* diffusion of the pair of substitutional S and a vacancy on Si sites along the Σ5 (310)[001] symmetric tilt grain boundary in fluorite NiSi2: RPBE (remark: not checked against measurements) energy change on moving the defect from bulk NiSi2 to the boundary (negative if energetically favourable) -0.96 eV